1. CsNaCdTe2 (I-4m2): GGA-PBEsol volume 35.0 Å³ per atom
2. ZnTl2SnSb4 (I-42m): GGA-PBEsol density of states within about 0.2 eV of the Fermi level 0.074 states/eV per atom, shear modulus (Hill average) 18.76 GPa, Young's modulus (Hill average) 48.86 GPa, elastic constant C11 57.36 GPa, elastic constant C12 33.39 GPa, elastic constant C13 32.74 GPa